Computed values

Compound; Symmetry; Method; Result
Mo3 Ni1 Rh2; P-6m2, #187; PBEsol; "N(E) within ~0.2 eV of EF 0.927 states/eV per atom; shear modulus (VRH average) 92.94 GPa; E_VRH 250.7 GPa; stiffness matrix element C11 377.9 GPa; stiffness matrix element C12 268.7 GPa; stiffness matrix element C13 174.2 GPa"
Nb1 W1; Cmmm, #65; r2SCAN; mean atomic volume 16.8 A^3/atom